PBEsol on HSE06 geometries run on periclase (MgO), Mg vacancy defect, charge 0, spin 1, about D4h symmetry, nucleus: O with 5 Mg at 2.14 to 2.23 Å, with the most spin, mean of 2 alike (remark: HSE06, which gave the structure, may spread the hole too far) finished: ¹⁷O A_iso = -11.3 MHz, anisotropic ¹⁷O hyperfine coupling constant b (A∥ = a + 2b) = -34.2 MHz, oxygen-17 quadrupole coupling constant (QCC) = -7.92 MHz, local spin population from Voronoi analysis = 0.467 electrons
r2SCAN run on amorphous 1:1:2 indium-gallium-zinc oxide, O atom (neighbours Zn at 1.92 Å (which has 4 O), Zn at 2.01 Å (3 O), Zn at 2.07 Å (4 O), Zn at 2.13 Å (4 O); 2.49 Å from the defect) at an O vacancy (charge 0; the missing O was bonded to 1 In and 3 Zn; nearest metals In at 1.6 Å, Zn at 1.8 Å, Zn at 2.3 Å, Zn at 2.4 Å and Ga at 3.6 Å) (remark: such values missed their lab check; a learned potential made the glass; the sign means little, as η is near 1) finished: C_Q (e²qQ/h) of ¹⁷O = 1.67 MHz, electric field gradient asymmetry parameter = 0.92
rev-vdW-DF2//r2SCAN+rVV10 run on clean Cu(111) surface, RuO4 adsorbed on a full inhibitor layer of butanethiol (bound by BuSH → C4H9S* + ½ H2; 6.1 per nm²), 1.48 nm² cell (remark: not checked against measurements; the adsorbed precursor is ionized, so this holds only at about one per cell) finished: E_ads of the molecule (negative = bound) = -0.80 eV
transition-state theory on optB88-vdW//r2SCAN+rVV10 run on bare TiN(100), reaction [C4H7O]* + RuCp2 → C5H5* + [C4H7O]Ru(C5H5)* (RuCp2 = bis(cyclopentadienyl)ruthenium) at a full inhibitor layer of butanal (bound by butanal → C4H7O* + ½ H2; 5.6 per nm²), less one molecule per cell,, 1.78 nm² cell, gas at 10 Pa (remark: not checked against measurements; from a constrained structure, not a true saddle; the constraint may raise the top; the product can fall back, so it assumes a further step that takes 1 s; with estimated vibrations) finished: log10 of the net rate per site in s⁻¹ at 150 °C, ignoring competing reactions = -31.8, log10 of the net rate per site in s⁻¹ at 250 °C, ignoring competing reactions = -25.7, log10 of the net rate per site in s⁻¹ at 350 °C, ignoring competing reactions = -22.9
LDA run on monoclinic P21/c ZrO2 with 3.12% cation-site Mg doping and 1.56% of O sites vacant for charge compensation, clamped to the polar phase's (001) plane at -2% biaxial strain, in its own lowest orientation, one quasi-random Zr31MgO63 cell (remark: not checked against measurements) finished: mean static dielectric constant at fixed strain = 18.1, out-of-plane static dielectric constant (constant strain, long axis parallel to the film normal, twofold axis perpendicular to it) = 15.6, mean electronic dielectric constant = 5.24, lowest principal static κ at fixed strain = 15.4, intermediate principal low-frequency dielectric constant at constant strain, ionic plus electronic = 19.0, ε_max^S (static, largest principal value) = 19.9
r2SCAN run on Si-I, H at an interstitial site next to a substitutional Bi impurity, charge 0, C3v symmetry, local vibrational mode: the highest of 2, mainly a stretch of Si-H finished: mode kinetic energy fraction on the defect H = 0.97, kinetic energy distribution (KED) fraction for one silicon atom 1.54 Å from the defect's hydrogen = 0.03, vibration angle of the defect's H atom from a ⟨111⟩ direction = 0 degrees
r2SCAN run on amorphous InGaZnO4 quenched at 270 K/ps, O atom (bonded to 2 In, 1 Ga and 1 Zn at 1.87 to 2.30 Å), defect-free, quenched sample 4 (remark: such values missed their lab check; a learned potential made the glass; the sign means little, as η is near 1) finished: C_Q (e²qQ/h) of ¹⁷O = -1.07 MHz, electric field gradient asymmetry parameter = 0.97
r2SCAN + Boltzmann transport with a constant mean free path run on NiMoP2 (P63/mmc), r2SCAN structure (remark: not checked against measurements) finished: transverse ordinary magnetoresistance Δρ/ρ0 (three-axis mean, B × mean free path = 100 T·nm) = 1.2 %, transverse ordinary magnetoresistance Δρ/ρ0 (three-axis mean, B × mean free path = 1000 T·nm) = 56 %, longitudinal orbital MR ratio [ρ(B) − ρ(0)]/ρ(0) at Bℓ = 100 T nm, three-axis mean = 0.57 %, longitudinal orbital MR ratio [ρ(B) − ρ(0)]/ρ(0) at Bℓ = 1000 T nm, three-axis mean = 12 %
RPBE on r2SCAN+rVV10 geometries run on one Na atom on a free-standing octahedral (1T) HfS2 monolayer missing one S atom from its upper face (remark: not checked against measurements) finished: permeation barrier through the sheet from the upper side, relative to the adsorption site where the atom lands = 3.25 eV, out-of-plane diffusion barrier across the sheet from the bottom side, from the landing site = 3.31 eV
ωB97M-V/SMD//B3LYP-D4 with 12 explicit outer waters run on reaction [Ge(OH)6]²⁻ + C2H4O2 ⇌ [Ge(C2H3O2)(OH)5]²⁻ + H2O in aqueous solution, ligand, in any protonation state: acetate (remark: not checked against measurements, and ωB97M-V/SMD's mean absolute error on binding constants is 1.8 log units) finished: decimal logarithm of the equilibrium constant K at 25 °C = 5.3, standard Gibbs energy of reaction (ΔrG°) at 25 °C = -30.3 kJ mol⁻¹
r2SCAN+rVV10 run on a-Si2N2O with NH2, OH and NH surface densities of 1.7, 3.4 and 3.4 nm⁻², reaction OH* + aniline → NHPh* + H2O, 1.18 nm² cell (remark: this method missed its lab check on barriers; its edge-sharing tetrahedra may be unusually reactive; one patch of a glass that a learned potential made; the slab has a lower form) finished: activation energy Ea referenced to the adsorbed state = 1.77 eV, transition-state energy referenced to the reactants at infinite separation = 0.93 eV
ωB97M-V//ωB97X-D3(BJ) run on gaseous CH2NH2, name: aminomethyl radical finished: adiabatic ionization potential = 6.24 eV
r2SCAN+rVV10 run on amorphous SiO2 with 4.1×10¹⁴ OH/cm², reaction O-[C4H12NSi]* + MoCp2H2 → O-MoH(C5H5)2* + [C4H12NSi]H (MoCp2H2 = bis(cyclopentadienyl)dihydridomolybdenum) at a full inhibitor layer of bis(dimethylamino)dimethylsilane (bound by SiMe2(NMe2)2 + H* → SiC4H12N* + C2H7N; 2.1 per nm²), 1.45 nm² cell (remark: not checked against measurements; from a constrained structure, not a true saddle; one patch of a glass that a learned potential made; the slab has a lower form) finished: transition-state energy referenced to the reactants at infinite separation = 3.16 eV, activation energy Ea referenced to the adsorbed state = 3.95 eV
ωB97M-V/SMD//B3LYP-D4 run on wet-etch step in which aqueous H2F3⁻ breaks the Si-O bond of the SiO2 cluster model Si(OSiH3)F2-OSiH3, 3 further explicit waters, etchant at 1 mol/L, associative path (remark: this method missed its lab check) finished: ΔG‡ at 25 °C (maximum rise in G from the reactants or any prior minimum) = 32.3 kJ mol⁻¹, log10 of the Eyring rate constant per bond (s⁻¹) at 25 °C and 1 M etchant = 7.1, log10 of the bimolecular Eyring rate constant per bond (L mol⁻¹ s⁻¹, 25 °C, dilute limit) = 7.1
B2GP-PLYP-D3(BJ)//ωB97X-D3(BJ) run on gas-phase dissociative electron attachment e⁻ + BMe2(NCO) → BMe(NCO) + CH3⁻ (remark: not checked against measurements) finished: thermochemical threshold at 0 K = 4.35 eV
B3LYP-D4/C-PCM run on acid hydrolysis of the Y–O bond in the Y2O3 cluster model YCl2(H2O)-OY(OH)2(H2O) by aqueous H3O⁺, 3 further explicit waters, etchant at 1 mol/L, hydrolysis (remark: this method missed its lab check; the metal has fewer neighbors than in many solids, so may react far more easily than its film; the metal may hold too few waters; ωB97M-V's barriers on metals are below measured ones; forms with a further bridge, which can be much lower, were left out) finished: ΔG(lower → upper point) at T = 25 °C using the barrier-determining pair from ωB97M-V = 54.7 kJ mol⁻¹
harmonic transition-state theory on rev-vdW-DF2 run on elementary step AlH(acac)* → AlH* + acac* over the Ni(111) slab, acac: acetylacetonate (remark: this method missed its lab check on barriers; only an estimate, as no saddle converged; further bonds break past the saddle) finished: log10 of the forward rate constant in s⁻¹ at 200 °C = -9.8, log10 of the forward rate constant in s⁻¹ at 300 °C = -6.0, log10 of the forward rate constant in s⁻¹ at 400 °C = -3.4, log10(k_rev/s⁻¹) at 300 °C, per site at unit coverages = 7.0
ωB97M-V/C-PCM//B3LYP-D4 run on the aqueous cleavage of the Zn-O bond of Zn(OH)(H2O)2-OGa(OH)2(H2O) (a cluster model of an oxide of In, Ga, Zn or Sn, such as IGZO or ITO) by water, 3 further explicit waters, in pure water, hydrolysis (remark: this method missed its lab check; the change with temperature is unreliable; the metal has fewer neighbors than in many solids, so may react far more easily than its film; the metal may hold too few waters; ωB97M-V's barriers on metals are below measured ones; forms with a further bridge, which can be much lower, were left out) finished: log10 k (Eyring, per bond, k in s⁻¹, 80 °C, pure water) = 7.1, log10 k (Eyring, per bond, k in s⁻¹, 160 °C, pure water) = 6.5
a collision-limit estimate on ωB97M(2)//PBE0-D3(BJ) run on the gas-phase reaction Zn(NHMe)2 → Zn(NHMe) + NHMe (remark: not checked against measurements) finished: maximum possible log10 k∞ at 200 °C, k∞ in s⁻¹ = -16.8, maximum possible log10 k∞ at 300 °C, k∞ in s⁻¹ = -10.5, maximum possible log10 k∞ at 400 °C, k∞ in s⁻¹ = -6.1
one-shot HSE06 on r2SCAN+rVV10 orbitals and geometries run on polar o-phase (Pca21) Hf0.5Zr0.5O2 (101) film with 4 layers of metal ions and vacuum on both sides, polar axis c, Hf and Zr in alternate planes, with 1 × (F⁻ added on the positive face and O replaced by F on the negative face) per 37 Å² cell (remark: not checked against measurements) finished: surface formation energy (mean of both faces, relative to the crystal and free HF and H2O at 0 K) = 0.92 J/m^2, excess energy over the bulk monoclinic (P21/c) polymorph and free HF and H2O molecules at 0 K = 595.7 meV per cation, E_rel of the parent crystal (reference: bulk monoclinic P21/c) = 66.1 meV per cation, surface charge-pair formation energy E_f with respect to the clean film (per pair, HF in, H2O out, favorable if negative) = -3.557 eV, change in ionization potential relative to the bare film (from the bulk VBM, averaged over both surfaces) = 1.29 eV
PBEsol run on L12 Cu3Pd finished: a = 3.654 Å; vs experiment: a = 3.65 Å (L1_2)
r2SCAN-D4/SMD//B3LYP-D4 with no outer waters run on reaction [Mg(H2O)6]²⁺ + H2PO4⁻ ⇌ [Mg(H2PO4)(H2O)5]⁺ + H2O in aqueous solution, ligand, in any protonation state: phosphate (remark: the same calculation in ωB97M-V/SMD missed its lab check; the method's mean absolute error on like measurements is 8.8 log units) finished: lg K for complex formation at 25 °C = 4.4
rev-vdW-DF2 run on single tungsten adatom on suspended monolayer NbS2 (1H polytype) without defects (remark: not checked against measurements) finished: through-plane migration barrier across the sheet from the landing site = 2.35 eV
rev-vdW-DF2//r2SCAN+rVV10 run on Mo(110) clean surface, reaction C5H5* → C5H4* + H* (ligand's decomposition on a metal; following CpH → C5H5* + H), 1.12 nm² cell finished: forward activation energy = 0.87 eV, reverse barrier height Eb,rev = 0.86 eV